Calculated properties

* hexagonal yttrium disilicide, Re_Y, x_Re = 25%: r2SCAN+rVV10 near-Fermi-level density of states (DOS, window half-width ≈ 0.4 eV) 0.385 states/eV per atom
* (10-10) BaCoO2 surface in P3121, 16.4 Å thick layer: r2SCAN meta-GGA electron affinity χ 2.3 eV
* VNi6In in P4/mmm, neutral N interstitial, 32-atom cell, from the pure elements: DFT-LDA (remark: doubtful: it includes the strain energy of another functional's geometry) ΔE_f -0.7 eV
* Th2NAsO in P3m1, V_N (q = 0), supercell of 30 atoms: GGA-PBEsol (remark: doubtful: the moment doesn't fit the electron count, so bands are partly filled on this k-mesh) calculated widest DOS gap near the Fermi level E_F 0.283 eV, calculated HOMO-LUMO gap 0.000 eV
* InSn5 in Cmmm: PET-OMat-S (machine-learned potential) (remark: doubtful: it relaxed to a cell whose proportions differ from the given one's by over 8%) ΔE_f 0.0 eV atom⁻¹
* Cu2MoSe4 in I-42m, two-dimensional crystal, 2 monolayers: r2SCAN meta-GGA VBM depth below vacuum 5.5 eV
* Sc6HfZrO2 in Cm: r2SCAN meta-GGA density 4.983 g/cm^3, average nearest-neighbor distance 2.310 angstrom, lattice parameter a 10.31 angstrom, lattice parameter b 6.465 angstrom, c lattice constant 5.712 angstrom, conventional-cell β 90.02 degrees
* (10-10) La2CrAl3 surface in P63/mmc, 4.9 Å thick layer: PBEsol+DMFT maximum dynamically screened moment of a d shell in the paramagnetic state 4.008 Bohr magnetons, maximum short-time (τ = 0) d-shell moment 4.153 Bohr magnetons
* ordered Sc0.875Al0.125N in Pmmm: HSE06 hybrid DFT calculated widest DOS gap near the Fermi level E_F 1.073 eV, calculated HOMO-LUMO gap 1.073 eV
* (11-20) MgCd2Sn2Se5 surface in R3m, 8.1 Å thick layer: GGA-PBEsol average nearest-neighbor distance 2.656 angstrom, distance between the top and bottom atomic planes of the slab 6.932 angstrom, minimum interatomic distance 2.568 angstrom
* ordered Mg0.5Zn0.5S0.875Se0.125 in P3m1: HISS calculated widest DOS gap near the Fermi level E_F 3.635 eV, calculated HOMO-LUMO gap 3.635 eV
* Ti6Rh7Al16 in Fm-3m, Zr_Ti, 1-in-6 replacement: r2SCAN-L near-Fermi-level density of states (DOS, window half-width ≈ 0.4 eV) 0.555 states/eV per atom